First-principles data

r2SCAN meta-GGA gives orthorhombic Au3In (Pmmn) a crystallographic density D_x of 15.92 g/cc, a signed distance to the hull of all other phases (positive above) of 0 meV/atom, a cohesive energy (E_coh) of 3.28 eV/atom and an electronic DOS g(E_F) of 0.31 per eV per atom.
r2SCAN meta-GGA gives orthorhombic BaPd2In3 (Cmcm) a crystallographic density D_x of 7.96 g/cc, a signed distance to the hull of all other phases (positive above) of 9 meV/atom, a cohesive energy (E_coh) of 3.55 eV/atom and an electronic DOS g(E_F) of 0.50 per eV per atom.
r2SCAN meta-GGA gives Nd3InC (Pm-3m) a crystallographic density D_x of 6.87 g/cc, a signed distance to the hull of all other phases (positive above) of -39 meV/atom and an electronic DOS g(E_F) of 0.30 per eV per atom.
r2SCAN meta-GGA predicts that tetragonal Pt2RhGe (I4/mcm) has a crystallographic density D_x of 15.92 g/cc, a signed distance to the hull of all other phases (positive above) of 71 meV/atom, a cohesive energy (E_coh) of 5.46 eV/atom and an electronic DOS g(E_F) of 0.67 per eV per atom.
r2SCAN meta-GGA predicts that hexagonal LuPdAl (P-62m) has a crystallographic density D_x of 9.03 g/cc, a signed distance to the hull of all other phases (positive above) of 16 meV/atom, a cohesive energy (E_coh) of 4.91 eV/atom and an electronic DOS g(E_F) of 0.57 per eV per atom.
r2SCAN meta-GGA gives tetragonal ScHf2Sb (P42/mmc) a crystallographic density D_x of 10.02 g/cc, a signed distance to the hull of all other phases (positive above) of 254 meV/atom, a cohesive energy (E_coh) of 5.17 eV/atom and an electronic DOS g(E_F) of 0.93 per eV per atom.
r2SCAN+U gives La4MgMo2O12 (C2/m) a crystallographic density D_x of 5.76 g/cc and a signed distance to the hull of all other phases (positive above) of 108 meV/atom.
r2SCAN meta-GGA gives orthorhombic In3GeO6 (Cmc21) a crystallographic density D_x of 6.58 g/cc, a signed distance to the hull of all other phases (positive above) of 134 meV/atom, a cohesive energy (E_coh) of 4.46 eV/atom and an electronic DOS g(E_F) of 0.10 per eV per atom.